When the recoil ejection of F from the surface of TiN(100), initially bare, with N swapped for 3 F at 5.6 nm⁻² (F recoil perpendicular to and away from the surface, site 2.81 Å below the outermost atom, 3 F–Ti surface bonds, cell area 0.71 nm², 0 K) is calculated with r2SCAN+rVV10 on r2SCAN geometries (remark: not checked against measurements), the E_removal (neutral F to infinite separation, unrelaxed) is 6.81 eV.
We ran RPBE on r2SCAN geometries on the recoil ejection of GeBr from the surface of initially clean asymmetric-dimer Ge(100)-p(2×2) with Br added to a coverage of 1.6 × 10¹⁴ atoms/cm² (whole GeBr group kicked along the outward surface normal, 3 Ge–Ge bonds to the surface, group's Ge atom 2.18 Å below the topmost atom, 1.28 nm² cell, 0 K) (remark: the same calculation in r2SCAN missed its lab check on differences between elements' cohesive energies) and found that its energy to remove a neutral GeBr fragment to infinity without any relaxation is 3.55 eV.
We ran r2SCAN on the recoil ejection of Hf from the surface of bare monoclinic HfO₂(001) in a rearranged form (kick 50° from the outward normal at a random open azimuth to the Hf atom with 5 Hf-O bonds to the surface, 0.92 Å below the highest atom, 1.06 nm² cell at 0 K) (remark: not checked against measurements) and found that its E_removal (neutral Hf to infinite separation, unrelaxed) is 23.26 eV.
When the recoil ejection of H from the surface of Si(111), with one H on each top Si atom (kick 50° from the outward normal at a random open azimuth to the H atom, which has 1 H-Si bond to the surface and is outermost, 1.15 nm² cell at 0 K) is calculated with r2SCAN+rVV10 on r2SCAN geometries (remark: the same calculation in r2SCAN missed its lab check on differences between elements' cohesive energies), the E_removal (neutral H to infinite separation, unrelaxed) is 3.52 eV.
We ran r2SCAN+rVV10 on r2SCAN geometries on the recoil ejection of Cl from the surface of OH-terminated a-SiO₂, reconstructed, then dosed with HCl at 2.8 nm⁻² (kick along the outward normal to the Cl atom, which has no covalent bonds to the surface and lies 0.25 Å below the highest atom, 1.45 nm² cell at 0 K) (remark: not checked against measurements; it's an ion on the surface but leaves neutral, so this includes moving an electron; a learned potential made the glass) and found that its E_removal (neutral Cl to infinite separation, unrelaxed) is 5.72 eV.